Simulation summary

1. Bi₄MgO₉ (bismuth magnesium oxide) [P2/c, monoclinic], temperature: 300, mass of: Mg, mass: 65.4: Boltzmann equation in r2SCAN, with Mg's mass set to 65.4 mean phonon Γ/ω at 300 K (r2SCAN BTE, atomic mass of one species altered) 10.42 %
2. Gd₂HgO₄ (gadolinium mercury oxide) [C2/m, monoclinic], temperature: 300, mass of: Hg, mass: 40.0: Boltzmann equation in r2SCAN, with Hg's mass set to 40 mean phonon Γ/ω at 300 K (r2SCAN BTE, atomic mass of one species altered) 2.17 %, relative coherence contribution to the lattice thermal conductivity at 300 K (BTE, r2SCAN, one element's mass changed) 5.11 %, relative weight of four-phonon processes in the scattering of heat-conducting phonons at 300 K after changing the mass of one atomic species (r2SCAN Boltzmann transport) 5.4 %, phonon mean free path at 50% cumulative lattice thermal conductivity at 300 K (BTE, r2SCAN, one element's mass changed) 57.1 nm
3. Er2CTe [P63/mmc], temperature: 300, mass of: C, mass: 36.0: Boltzmann equation in r2SCAN+rVV10, with C's mass set to 36 mean phonon Γ/ω at 300 K (r2SCAN BTE, atomic mass of one species altered) 2.24 %, relative coherence contribution to the lattice thermal conductivity at 300 K (BTE, r2SCAN, one element's mass changed) 3.14 %, relative weight of four-phonon processes in the scattering of heat-conducting phonons at 300 K after changing the mass of one atomic species (r2SCAN Boltzmann transport) 5.6 %, phonon mean free path at 50% cumulative lattice thermal conductivity at 300 K (BTE, r2SCAN, one element's mass changed) 16.3 nm
4. Ga₂BiAs (gallium bismuth arsenide) [I4̄2d, tetragonal], temperature: 300, mass of: Bi, mass: 121.8: Boltzmann equation in r2SCAN+rVV10, with Bi's mass set to 121.8 mean phonon Γ/ω at 300 K (r2SCAN BTE, atomic mass of one species altered) 0.69 %, relative coherence contribution to the lattice thermal conductivity at 300 K (BTE, r2SCAN, one element's mass changed) 1.04 %, relative weight of four-phonon processes in the scattering of heat-conducting phonons at 300 K after changing the mass of one atomic species (r2SCAN Boltzmann transport) 12.0 %, phonon mean free path at 50% cumulative lattice thermal conductivity at 300 K (BTE, r2SCAN, one element's mass changed) 210.3 nm
5. Mn3WO6 [R-3], temperature: 300, grain: 20, mass of: W, mass: 127.6: Boltzmann equation in r2SCAN, with W's mass set to 127.6 mean phonon Γ/ω at 300 K (r2SCAN BTE, atomic mass of one species altered) 6.89 %, relative coherence contribution to the lattice thermal conductivity at 300 K (BTE, r2SCAN, one element's mass changed) 38.11 %, relative weight of four-phonon processes in the scattering of heat-conducting phonons at 300 K after changing the mass of one atomic species (r2SCAN Boltzmann transport) 12.7 %, phonon mean free path at 50% cumulative lattice thermal conductivity at 300 K (BTE, r2SCAN, one element's mass changed) 12.9 nm
6. MgMnTe2 [P-4m2], temperature: 300, mass of: Mg, mass: 127.6: Boltzmann equation in r2SCAN, with Mg's mass set to 127.6 mean phonon Γ/ω at 300 K (r2SCAN BTE, atomic mass of one species altered) 1.19 %, relative coherence contribution to the lattice thermal conductivity at 300 K (BTE, r2SCAN, one element's mass changed) 0.50 %, relative weight of four-phonon processes in the scattering of heat-conducting phonons at 300 K after changing the mass of one atomic species (r2SCAN Boltzmann transport) 20.5 %, phonon mean free path at 50% cumulative lattice thermal conductivity at 300 K (BTE, r2SCAN, one element's mass changed) 183.7 nm
7. calcium ferrate(VI) [I4₁/a, tetragonal], temperature: 300, mass of: Ca, mass: 87.6: Boltzmann equation in r2SCAN, with Ca's mass set to 87.6 mean phonon Γ/ω at 300 K (r2SCAN BTE, atomic mass of one species altered) 2.75 %, relative coherence contribution to the lattice thermal conductivity at 300 K (BTE, r2SCAN, one element's mass changed) 11.73 %, relative weight of four-phonon processes in the scattering of heat-conducting phonons at 300 K after changing the mass of one atomic species (r2SCAN Boltzmann transport) 10.1 %, phonon mean free path at 50% cumulative lattice thermal conductivity at 300 K (BTE, r2SCAN, one element's mass changed) 7.6 nm
8. Ag₂HgSnTe₄ (silver mercury tin telluride) [I4̄2m, tetragonal], temperature: 300, mass of: Hg, mass: 112.4: Boltzmann equation in r2SCAN+rVV10, with Hg's mass set to 112.4 mean phonon Γ/ω at 300 K (r2SCAN BTE, atomic mass of one species altered) 6.54 %, relative coherence contribution to the lattice thermal conductivity at 300 K (BTE, r2SCAN, one element's mass changed) 12.93 %, relative weight of four-phonon processes in the scattering of heat-conducting phonons at 300 K after changing the mass of one atomic species (r2SCAN Boltzmann transport) 39.5 %, phonon mean free path at 50% cumulative lattice thermal conductivity at 300 K (BTE, r2SCAN, one element's mass changed) 21.6 nm
9. yttrium orthochromite [Pnma, orthorhombic], temperature: 300, mass of: Cr, mass: 27.0: Boltzmann equation in r2SCAN, with Cr's mass set to 27 mean phonon Γ/ω at 300 K (r2SCAN BTE, atomic mass of one species altered) 1.34 %, relative coherence contribution to the lattice thermal conductivity at 300 K (BTE, r2SCAN, one element's mass changed) 4.64 %, relative weight of four-phonon processes in the scattering of heat-conducting phonons at 300 K after changing the mass of one atomic species (r2SCAN Boltzmann transport) 5.1 %, phonon mean free path at 50% cumulative lattice thermal conductivity at 300 K (BTE, r2SCAN, one element's mass changed) 75.4 nm
10. Li2Cd5O5 [Amm2], temperature: 300, mass of: O, mass: 26.0: Boltzmann equation in r2SCAN, with O's mass set to 26 mean phonon Γ/ω at 300 K (r2SCAN BTE, atomic mass of one species altered) 4.12 %, relative coherence contribution to the lattice thermal conductivity at 300 K (BTE, r2SCAN, one element's mass changed) 6.79 %, relative weight of four-phonon processes in the scattering of heat-conducting phonons at 300 K after changing the mass of one atomic species (r2SCAN Boltzmann transport) 15.9 %, phonon mean free path at 50% cumulative lattice thermal conductivity at 300 K (BTE, r2SCAN, one element's mass changed) 11.7 nm
11. BaAg2GeS4 [I222], temperature: 300, mass of: Ag, mass: 197.0: Boltzmann equation in r2SCAN+rVV10, with Ag's mass set to 197 mean phonon Γ/ω at 300 K (r2SCAN BTE, atomic mass of one species altered) 10.47 %
12. Cu₂HgGeTe₂S₂ [C2, monoclinic], temperature: 300, mass of: Hg, mass: 112.4: Boltzmann equation in r2SCAN, with Hg's mass set to 112.4 mean phonon Γ/ω at 300 K (r2SCAN BTE, atomic mass of one species altered) 2.85 %, relative coherence contribution to the lattice thermal conductivity at 300 K (BTE, r2SCAN, one element's mass changed) 3.93 %, relative weight of four-phonon processes in the scattering of heat-conducting phonons at 300 K after changing the mass of one atomic species (r2SCAN Boltzmann transport) 24.1 %, phonon mean free path at 50% cumulative lattice thermal conductivity at 300 K (BTE, r2SCAN, one element's mass changed) 69.1 nm
13. Zr8O2N3 [R-3m], temperature: 300, mass of: O, mass: 21.0: Boltzmann equation in r2SCAN, with O's mass set to 21 mean phonon Γ/ω at 300 K (r2SCAN BTE, atomic mass of one species altered) 0.60 %, relative coherence contribution to the lattice thermal conductivity at 300 K (BTE, r2SCAN, one element's mass changed) 1.00 %, relative weight of four-phonon processes in the scattering of heat-conducting phonons at 300 K after changing the mass of one atomic species (r2SCAN Boltzmann transport) 4.0 %, phonon mean free path at 50% cumulative lattice thermal conductivity at 300 K (BTE, r2SCAN, one element's mass changed) 65.0 nm
14. Tl₂Ti₂O₅ (thallium titanium oxide) [C2/m, monoclinic], temperature: 300, mass of: Tl, mass: 85.5: Boltzmann equation in r2SCAN, with Tl's mass set to 85.5 mean phonon Γ/ω at 300 K (r2SCAN BTE, atomic mass of one species altered) 10.98 %
15. HgSnAs2 [I-42d], temperature: 300, grain: 20, mass of: Hg, mass: 112.4: Boltzmann equation in r2SCAN+rVV10, with Hg's mass set to 112.4 mean phonon Γ/ω at 300 K (r2SCAN BTE, atomic mass of one species altered) 2.92 %, relative coherence contribution to the lattice thermal conductivity at 300 K (BTE, r2SCAN, one element's mass changed) 7.31 %, relative weight of four-phonon processes in the scattering of heat-conducting phonons at 300 K after changing the mass of one atomic species (r2SCAN Boltzmann transport) 38.4 %, phonon mean free path at 50% cumulative lattice thermal conductivity at 300 K (BTE, r2SCAN, one element's mass changed) 12.8 nm
16. TlSe-type thallium indium sulfide, temperature: 300, grain: 20, mass of: Tl, mass: 60.0: Boltzmann equation in r2SCAN+rVV10, with Tl's mass set to 60 mean phonon Γ/ω at 300 K (r2SCAN BTE, atomic mass of one species altered) 8.04 %
17. TbCuOS [P4/nmm, tetragonal], temperature: 300, mass of: S, mass: 79.0: Boltzmann equation in r2SCAN, with S's mass set to 79 mean phonon Γ/ω at 300 K (r2SCAN BTE, atomic mass of one species altered) 12.93 %
18. Y₂CuSe (yttrium copper selenide) [R3̄m, rhombohedral], temperature: 300, mass of: Cu, mass: 197.0: Boltzmann equation in r2SCAN+rVV10, with Cu's mass set to 197 mean phonon Γ/ω at 300 K (r2SCAN BTE, atomic mass of one species altered) 1.96 %, relative coherence contribution to the lattice thermal conductivity at 300 K (BTE, r2SCAN, one element's mass changed) 2.51 %, relative weight of four-phonon processes in the scattering of heat-conducting phonons at 300 K after changing the mass of one atomic species (r2SCAN Boltzmann transport) 8.2 %, phonon mean free path at 50% cumulative lattice thermal conductivity at 300 K (BTE, r2SCAN, one element's mass changed) 33.1 nm
19. CuHg₂GaSe₄ (copper mercury gallium selenide) [I4̄2m, tetragonal], temperature: 300, mass of: Hg, mass: 65.4: Boltzmann equation in r2SCAN+rVV10, with Hg's mass set to 65.4 mean phonon Γ/ω at 300 K (r2SCAN BTE, atomic mass of one species altered) 6.40 %, relative coherence contribution to the lattice thermal conductivity at 300 K (BTE, r2SCAN, one element's mass changed) 13.00 %, relative weight of four-phonon processes in the scattering of heat-conducting phonons at 300 K after changing the mass of one atomic species (r2SCAN Boltzmann transport) 32.0 %, phonon mean free path at 50% cumulative lattice thermal conductivity at 300 K (BTE, r2SCAN, one element's mass changed) 8.7 nm
20. YbMg₂Bi₂ intermetallic [P3̄m1, trigonal], temperature: 300, mass of: Yb, mass: 40.0: Boltzmann equation in r2SCAN, with Yb's mass set to 40 mean phonon Γ/ω at 300 K (r2SCAN BTE, atomic mass of one species altered) 1.47 %, relative coherence contribution to the lattice thermal conductivity at 300 K (BTE, r2SCAN, one element's mass changed) 1.00 %, relative weight of four-phonon processes in the scattering of heat-conducting phonons at 300 K after changing the mass of one atomic species (r2SCAN Boltzmann transport) 13.0 %, phonon mean free path at 50% cumulative lattice thermal conductivity at 300 K (BTE, r2SCAN, one element's mass changed) 60.1 nm
21. Mg2VO3 [P-3m1], temperature: 300, mass of: O, mass: 21.9: Boltzmann equation in r2SCAN, with O's mass set to 21.9 mean phonon Γ/ω at 300 K (r2SCAN BTE, atomic mass of one species altered) 0.45 %, relative coherence contribution to the lattice thermal conductivity at 300 K (BTE, r2SCAN, one element's mass changed) 0.83 %, relative weight of four-phonon processes in the scattering of heat-conducting phonons at 300 K after changing the mass of one atomic species (r2SCAN Boltzmann transport) 11.2 %, phonon mean free path at 50% cumulative lattice thermal conductivity at 300 K (BTE, r2SCAN, one element's mass changed) 27.6 nm
22. HgGaSbTe [Pmn2₁, orthorhombic], temperature: 300, grain: 20, mass of: Hg, mass: 69.7: Boltzmann equation in r2SCAN+rVV10, with Hg's mass set to 69.7 mean phonon Γ/ω at 300 K (r2SCAN BTE, atomic mass of one species altered) 2.66 %, relative coherence contribution to the lattice thermal conductivity at 300 K (BTE, r2SCAN, one element's mass changed) 4.19 %, relative weight of four-phonon processes in the scattering of heat-conducting phonons at 300 K after changing the mass of one atomic species (r2SCAN Boltzmann transport) 32.6 %, phonon mean free path at 50% cumulative lattice thermal conductivity at 300 K (BTE, r2SCAN, one element's mass changed) 22.1 nm
23. PdRhO2 [R-3m], temperature: 300, mass of: O, mass: 48.0: Boltzmann equation in r2SCAN, with O's mass set to 48 mean phonon Γ/ω at 300 K (r2SCAN BTE, atomic mass of one species altered) 0.46 %, relative coherence contribution to the lattice thermal conductivity at 300 K (BTE, r2SCAN, one element's mass changed) 0.16 %, relative weight of four-phonon processes in the scattering of heat-conducting phonons at 300 K after changing the mass of one atomic species (r2SCAN Boltzmann transport) 12.6 %, phonon mean free path at 50% cumulative lattice thermal conductivity at 300 K (BTE, r2SCAN, one element's mass changed) 89.9 nm
24. AuAlTe₂ (gold aluminum telluride) [I4̄2d, tetragonal], temperature: 300, grain: 20, mass of: Au, mass: 107.9: Boltzmann equation in r2SCAN+rVV10, with Au's mass set to 107.9 mean phonon Γ/ω at 300 K (r2SCAN BTE, atomic mass of one species altered) 12.99 %
25. La₂SiP [Cmcm, orthorhombic], temperature: 300, mass of: La, mass: 30.0: Boltzmann equation in r2SCAN, with La's mass set to 30 mean phonon Γ/ω at 300 K (r2SCAN BTE, atomic mass of one species altered) 0.63 %, relative coherence contribution to the lattice thermal conductivity at 300 K (BTE, r2SCAN, one element's mass changed) 1.33 %, relative weight of four-phonon processes in the scattering of heat-conducting phonons at 300 K after changing the mass of one atomic species (r2SCAN Boltzmann transport) 13.2 %, phonon mean free path at 50% cumulative lattice thermal conductivity at 300 K (BTE, r2SCAN, one element's mass changed) 40.1 nm
26. Cs₄IrO₄ (cesium iridium oxide) [C2/m, monoclinic], temperature: 300, mass of: Cs, mass: 39.1: Boltzmann equation in r2SCAN, with Cs's mass set to 39.1 mean phonon Γ/ω at 300 K (r2SCAN BTE, atomic mass of one species altered) 4.57 %, relative coherence contribution to the lattice thermal conductivity at 300 K (BTE, r2SCAN, one element's mass changed) 15.98 %, relative weight of four-phonon processes in the scattering of heat-conducting phonons at 300 K after changing the mass of one atomic species (r2SCAN Boltzmann transport) 13.7 %, phonon mean free path at 50% cumulative lattice thermal conductivity at 300 K (BTE, r2SCAN, one element's mass changed) 8.8 nm
27. Si2Se [Cmcm], temperature: 300, mass of: Se, mass: 200.6: Boltzmann equation in r2SCAN+rVV10, with Se's mass set to 200.6 mean phonon Γ/ω at 300 K (r2SCAN BTE, atomic mass of one species altered) 0.67 %, relative coherence contribution to the lattice thermal conductivity at 300 K (BTE, r2SCAN, one element's mass changed) 0.30 %, relative weight of four-phonon processes in the scattering of heat-conducting phonons at 300 K after changing the mass of one atomic species (r2SCAN Boltzmann transport) 11.5 %, phonon mean free path at 50% cumulative lattice thermal conductivity at 300 K (BTE, r2SCAN, one element's mass changed) 39.8 nm
28. In₄SbAs₃ [P4̄3m, cubic], temperature: 300, mass of: Sb, mass: 74.9: Boltzmann equation in r2SCAN+rVV10, with Sb's mass set to 74.9 mean phonon Γ/ω at 300 K (r2SCAN BTE, atomic mass of one species altered) 0.96 %, relative coherence contribution to the lattice thermal conductivity at 300 K (BTE, r2SCAN, one element's mass changed) 0.88 %, relative weight of four-phonon processes in the scattering of heat-conducting phonons at 300 K after changing the mass of one atomic species (r2SCAN Boltzmann transport) 27.4 %, phonon mean free path at 50% cumulative lattice thermal conductivity at 300 K (BTE, r2SCAN, one element's mass changed) 299.7 nm
29. Hf2InN [P63/mmc], temperature: 300, mass of: N, mass: 56.0: Boltzmann equation in r2SCAN, with N's mass set to 56 mean phonon Γ/ω at 300 K (r2SCAN BTE, atomic mass of one species altered) 0.50 %, relative coherence contribution to the lattice thermal conductivity at 300 K (BTE, r2SCAN, one element's mass changed) 0.76 %, relative weight of four-phonon processes in the scattering of heat-conducting phonons at 300 K after changing the mass of one atomic species (r2SCAN Boltzmann transport) 8.9 %, phonon mean free path at 50% cumulative lattice thermal conductivity at 300 K (BTE, r2SCAN, one element's mass changed) 29.8 nm
30. CuMnGaS₃ (copper manganese gallium sulfide) [Cm, monoclinic], temperature: 300, mass of: S, mass: 79.0: Boltzmann equation in r2SCAN, with S's mass set to 79 mean phonon Γ/ω at 300 K (r2SCAN BTE, atomic mass of one species altered) 2.01 %, relative coherence contribution to the lattice thermal conductivity at 300 K (BTE, r2SCAN, one element's mass changed) 1.58 %, relative weight of four-phonon processes in the scattering of heat-conducting phonons at 300 K after changing the mass of one atomic species (r2SCAN Boltzmann transport) 13.3 %, phonon mean free path at 50% cumulative lattice thermal conductivity at 300 K (BTE, r2SCAN, one element's mass changed) 117.7 nm
31. PbCu₂CdTe₃S [Cm, monoclinic], temperature: 300, mass of: Pb, mass: 15.0: Boltzmann equation in r2SCAN+rVV10, with Pb's mass set to 15 mean phonon Γ/ω at 300 K (r2SCAN BTE, atomic mass of one species altered) 2.33 %, relative coherence contribution to the lattice thermal conductivity at 300 K (BTE, r2SCAN, one element's mass changed) 2.13 %, relative weight of four-phonon processes in the scattering of heat-conducting phonons at 300 K after changing the mass of one atomic species (r2SCAN Boltzmann transport) 17.6 %, phonon mean free path at 50% cumulative lattice thermal conductivity at 300 K (BTE, r2SCAN, one element's mass changed) 78.8 nm
32. inverse trirutile Cr₂WO₆, temperature: 300, mass of: W, mass: 127.6: Boltzmann equation in r2SCAN, with W's mass set to 127.6 mean phonon Γ/ω at 300 K (r2SCAN BTE, atomic mass of one species altered) 0.90 %, relative coherence contribution to the lattice thermal conductivity at 300 K (BTE, r2SCAN, one element's mass changed) 2.00 %, relative weight of four-phonon processes in the scattering of heat-conducting phonons at 300 K after changing the mass of one atomic species (r2SCAN Boltzmann transport) 3.0 %, phonon mean free path at 50% cumulative lattice thermal conductivity at 300 K (BTE, r2SCAN, one element's mass changed) 89.3 nm